DFT results

TaNi₂Ga/GaN (0001̄) metal-semiconductor junction / DFT (r2SCAN) / specific interfacial energy 1.92 J/m2
C54-TiSi₂(311)/Si(111) interface with Ga substituted for Si, at a coverage of 1.3 × 10¹⁴ atoms cm⁻² / hybrid DFT (HSE06) (remark: an idealized interface; the same calculation in r2SCAN failed its lab check) / electron Schottky barrier height 0.61 eV / hole barrier height 0.54 eV
Fm3̄m PrH₂ (110)/C2/c Cu₆Sn₅ (110) / r2SCAN+rVV10 / W_sep 1.51 J/m2 / shortest interfacial contact distance 1.64 angstrom / contact potential -2.68 eV
amorphous Y0.5Zr0.5O1.27N0.32 on 4H-SiC / DFT (r2SCAN) (remark: a learned potential made the glass) / mass density of the insulator 5.151 g/cm^3 / insulator ε_∞ 4.635
a-ZrO₂ with a crystalline HfTi overlayer, with 2 O/nm² at the interface / r2SCAN with HSE06 band edges (remark: a learned potential made the glass; doubtful) / p-type SBH 4.295 eV
a-HfO₂ with a largely disordered BaMg overlayer, with 4.5 O/nm² at the interface / r2SCAN with HSE06 band edges (remark: a learned potential made the glass; doubtful) / p-type SBH 4.611 eV
Rh (111) coating on WB (110) (α-MoB structure) / r2SCAN+rVV10 / interlayer distance at the interface 1.68 angstrom
a-Al₀.₅Ho₀.₅O₁.₂₉N₀.₁₄/4H-SiC stack / DFT (r2SCAN) (remark: a learned potential made the glass) / mass density of the insulator 6.058 g/cm^3 / insulator ε_∞ 3.410
PbSnO₃/BaTiO₃ heterojunction grown on BaTiO₃(001) / a dielectric-dependent hybrid+SOC (remark: this method failed a lab check: barrier for electrons) / conduction-band edge of BaTiO₃ above that of PbSnO₃ -0.205 eV
SiGe (81.25% Ge)/Ge heterojunction grown on Si₀.₇₅Ge₀.₂₅(110) / HSE06+SOC / conduction-band edge of Ge above that of Si₀.₁₈₇₅Ge₀.₈₁₂₅ 0.036 eV / valence-band edge of Si₀.₁₈₇₅Ge₀.₈₁₂₅ above that of Ge -0.205 eV / computed band gap of Si₀.₁₈₇₅Ge₀.₈₁₂₅ 0.601 eV / computed band gap of Ge 0.432 eV
β-AlIn₀.₂₅Ga₀.₇₅O₃/β-Ga₂O₃ heterojunction grown on β-Al₀.₂₅Ga₁.₇₅O₃(2̄01) / a dielectric-dependent hybrid+SOC / conduction-band edge of β-Ga₂O₃ above that of β-AlIn₀.₂₅Ga₀.₇₅O₃ -0.640 eV / computed band gap of β-AlIn₀.₂₅Ga₀.₇₅O₃ 5.776 eV / computed band gap of β-Ga₂O₃ 5.118 eV
Pmmn Cu₃Al (100)/Cmcm CaTi₂O₄ (001) / r2SCAN+rVV10 / W_sep 1.80 J/m2 / shortest interfacial contact distance 2.84 angstrom / contact potential 2.26 eV
P4₂/mnm MnF₂ (100)/Fm3̄m PbS (110) heterojunction / r2SCAN+rVV10 with HSE06 band edges / valence-band edge of MnF₂ above that of PbS -1.45 eV
Pnma SrHfO3(001) on Fm-3m Ni(110) / r2SCAN+rVV10 (remark: this method missed its lab check) / static dielectric constant ε_⊥ of the film perpendicular to its plane 26.3
P4̄m2 InGaAs₂ (001) [zincblende (100)]/F4̄3m InAs (100) heterojunction, coincidence cell 4 / r2SCAN+rVV10 with dielectric-dependent hybrid r2SCAN band edges (remark: not checked against measurements) / valence-band edge of InGaAs₂ above that of InAs 0.07 eV / conduction-band edge of InGaAs₂ above that of InAs 0.37 eV
P63/mmc BN(0001) on P63/mmc InGaO3(0001) / r2SCAN+rVV10 / W_sep 0.21 J/m2 / shortest interfacial contact distance 2.80 angstrom / interfacial dipole energy 1.39 eV